First-principles data

Crystal	Space group	System	Functional	Remark	Result
(110)-oriented B2 AuMg surface	Pm3̄m	outermost layer AuMg, subsurface AuMg	r²SCAN	-	electron work function 4.10 eV
(001)-oriented monoclinic BaFe₂Se₄O₁₂ surface	P2/c	outermost layer O (out of SeO), subsurface a half layer of Ba, Se (out of SeO) and O, from the bulk band edges	HSE06	-	electron affinity 3.77 eV
(101̄0)-oriented C40 vanadium disilicide surface	-	outermost layer a half layer of V, subsurface 2 Si	r²SCAN	-	change in distance of the outermost V atoms from the slab midplane on relaxation -0.17 Å
rhombohedral RhNiSr₂	R3m	-	r2SCAN+rVV10	-	relaxation strain of the exfoliated layer 1.4 %; interlayer d-spacing of the bulk 8.01 Å; shortest interatomic distance between layers 4.72 Å
Bi₁.₅In₀.₅Se₃	R3̄m	substitutionally disordered alloy	r2SCAN+rVV10	-	V/N 28.2 Å³/atom
cubic SnCaF₆	Fm3̄m	Sn_Ca center	r2SCAN with HSE06 band edges	further charges may be stable	PL band width W(300 K) for hole capture by the 0 state 0.82 eV
(001)-oriented triclinic Cu₅Ba₁₀O₁₇ surface	P1̄	outermost layer O, subsurface Ba (out of BaO) and Cu	r²SCAN	-	electron work function 2.79 eV
(010)-oriented orthorhombic PrSiP₃ surface	Pna2₁	outermost layer P, subsurface Si₂P, from the bulk band edges	HSE06	4f levels left out	VBM depth below vacuum 5.73 eV
monoclinic In₅RbS₈	C2/m	Hᵢ center, at the chemical potential limit most favorable to the defect	r2SCAN with HSE06 band edges	further charges may be stable	formation energy with the Fermi level at midgap 0.66 eV
tetragonal SnBe₂GeAs₄	I4̄	Sb_Sn center	r2SCAN with HSE06 band edges	-	(0/+) defect level above the top of the valence band 0.97 eV; (0/+) defect level below the bottom of the conduction band 0.33 eV
monoclinic HfPaSe₄	C2/m	-	r2SCAN+rVV10	-	ΔH_f -1.51 eV per atom
PdGa5	I4/mcm	(101) surface, ending in half a plane of Ga over Ga	r²SCAN	-	E_surf 0.80 J/m²
(101)-oriented tetragonal Pt₂CaGe₂ surface	P4/nmm	outermost layer a half layer of Ca, subsurface PtGe	r²SCAN	-	change in distance of the outermost Ca atoms from the slab midplane on relaxation -0.32 Å
TeSe2	R-3m	interstitial Te	r2SCAN+rVV10 with HSE06 band edges	further charges may be stable	(3+/4+) defect level above the top of the valence band 0.39 eV; (3+/4+) defect level below the bottom of the conduction band 0.02 eV; (2+/3+) defect level above the top of the valence band 0.40 eV; (2+/3+) defect level below the bottom of the conduction band 0.01 eV; (+/2+) defect level above the top of the valence band 0.40 eV; (+/2+) defect level below the bottom of the conduction band 0.00 eV
AgCoO2	P63/mmc	interstitial H	r2SCAN with HSE06 band edges	further charges may be stable	ZPL position for hole capture by a center of charge 0 2.08 eV; reorganisation energy λ for hole capture by a centre of charge 0 0.50 eV; emission peak energy for radiative hole capture in charge state 0 1.58 eV; PL band width W(300 K) for hole capture by the 0 state 0.38 eV
PrPdZn	P-62m	dilute Si solute	r²SCAN	it replaces Zn	dissolution enthalpy under solute-saturated conditions 0.47 eV; relaxation volume ΔV_rel -1.8 Å³ per solute atom